PBEsol run on Sc3Pd (Cmcm) finished: ΔH_f = -0.44 eV atom⁻¹
r²SCAN run on Sc6SnGeO4 (C2/m) finished: ΔH_f = -2.26 eV atom⁻¹
r2SCAN-L run on ScAgZn4 (#186) finished: ΔH_f = -0.19 eV atom⁻¹
LDA run on TaTi4W5 (P4/mmm) finished: ΔH_f = 0.03 eV atom⁻¹
PET-OMat-S (machine-learned potential) run on Sc2FeGaC (#123) finished: ΔH_f = -0.53 eV atom⁻¹
RPA@r2SCAN run on Sr2TaO4 (I4/mmm) finished: ΔH_f = -3.04 eV atom⁻¹
r2SCAN+SOC run on MgYRh2Si2 (#164) finished: ΔH_f = -0.92 eV atom⁻¹
rSCAN run on PtN2O2 (#166) (remark: doubtful: it includes the strain energy of another functional's geometry) finished: ΔH_f = -0.33 eV atom⁻¹
TM run on InTlF6 (#148) (remark: doubtful: it includes the strain energy of another functional's geometry) finished: ΔH_f = -2.24 eV atom⁻¹
r²SCAN run on Zn3AsCl2Br (#6) (remark: doubtful: it includes the strain energy of another functional's geometry) finished: ΔH_f = -0.91 eV atom⁻¹
GAM run on V4Re5 (I4/mmm) (remark: doubtful: it includes the strain energy of another functional's geometry) finished: ΔH_f = -0.25 eV atom⁻¹
RPA@r2SCAN run on MgAl2SnO6 (P-3m1) finished: ΔH_f = -2.71 eV atom⁻¹
RPA@r2SCAN run on HfTaCN (#156) finished: ΔH_f = -0.73 eV atom⁻¹
LDA run on BiScOS2 (P4/nmm) (remark: doubtful: it includes the strain energy of another functional's geometry) finished: ΔH_f = -1.60 eV atom⁻¹
r2SCAN+rVV10 run on KPb2F5 (#139) finished: ΔH_f = -2.69 eV atom⁻¹
r²SCAN run on RhCu6 (#69) finished: ΔH_f = 0.08 eV atom⁻¹